DFT results

| Crystal | Symmetry | Case | Method | Remark | Result |
|---|---|---|---|---|---|
| Si(111), with one H on each top Si atom, then modified (added HF: 2.6 per nm²) | - | recoil ejection of Si2HF3 from the surface, kick along the outward normal to the group Si2HF3 as a whole, which has 2 Si-Si bonds to the surface and whose Si lies 2.96 Å below the highest atom, 1.15 nm² cell at 0 K | r²SCAN molecular dynamics | not checked against measurements | outward translational energy of desorbed Si2HF3 (estimated, 17.82 eV recoil) 10.25 eV |
| low-cristobalite SiO2(101) carrying 4.9 single (Q³) SiOH groups per 100 Å² | - | reaction O-AlMe2* + Me2NNH2 → O-AlMe(NHNMe2)* + CH4 (co-reactant's ligand exchange; following O-H* + AlMe3 → O-AlMe2* + CH4; the grafted Al is bonded to one O and one OH of the surface), 1.63 nm² cell | r²SCAN+rVV10 | - | TS imaginary frequency (lower bound) 849 1/cm |
| trinickel silicide | No. 221 | point defect Mo_i | DFT (r2SCAN) | not checked against measurements; it pushes an atom of Ni off its site | dissolution energy of Mo, referenced to bulk Mo 4.98 eV |
| interstitial N at the coincidence interface of Pnma NiSi(010) with Ta-terminated WC-type TaN(0001) | - | one solute atom per 1.42 nm², matched at 5:19 surface cells, rotated by 7.4°, TaN strained by 3.5% and -3% | RPBE | the same calculation in r2SCAN missed its lab check; an idealized interface, with no sites tried inside the TaN; the conductor would break within itself first | Rice-Wang strengthening energy per solute atom (positive = strengthening, negative = embrittling), solute remaining on the TaN surface -1.68 eV |
| W(110) (clean surface) | - | C atom (bonded to 3 H and Pt, and to W of the surface) of intact adsorbed Pt(MeCp)Me3, coverage 0.88 per nm² | PBEsol ΔSCF on r²SCAN+rVV10 geometries | not checked against measurements; partly dissociated, with a bond stretched by over 18%; at best metastable, as a reacted form is lower | C 1s BE shift (adsorbate-free surface WF added, ref. C bonded to 3 H and Pt in MeCpPtMe3 gas) -0.79 eV |
| Sb_5 cluster on α-Al2O3(0001) hydroxylated with 15.3 bridging OH per nm² | - | lowest heaped or upright form | r²SCAN+rVV10 | - | minimum intra-cluster Sb-Sb bond length 2.83 Å; d_min to surface H 2.91 Å; cluster charge by Bader (QTAIM) partitioning 0.07 e; net Hirshfeld spin moment of the cluster 1.0 μB; binding energy of the cluster to the surface, relative to the free cluster in the same frozen geometry (positive if bound) 0.79 eV |
| glassy HfOF2 | - | reaction Hf* + 4 F* + 2 PMe3(g) → Hf vacancy + HfF4(PMe3)2(g) at a top Hf atom (originally bonded to 6 F), 1.39 nm² cell | rev-vdW-DF2//r²SCAN+rVV10 | not checked against measurements; one site of one small amorphous model | overall reaction energy per atom removed 0.75 eV |
| N_O-H complex near the a-HfO2/a-In2O3 interface | - | 2.3 Å into the amorphous In2O3 from interface 1 | HISS | one site in one model; includes a wider rearrangement of the stack; the passivant doesn't stay bonded at the defect; its depth differs with its charge; not checked against measurements | reaction energy for defect passivation using H2 molecules as source or sink of atoms, Fermi level at the middle of the amorphous In2O3 band gap (exothermic negative) -2.74 eV |